DFT results

| crystal | symmetry | theory | remark | energy per atom referenced to the Cmme atomic arrangement [meV per atom] |
|---|---|---|---|---|
| NiCoTa4 | F222, #22 | MS-B86bl | doubtful: it includes the strain energy of another functional's geometry | -3.657 |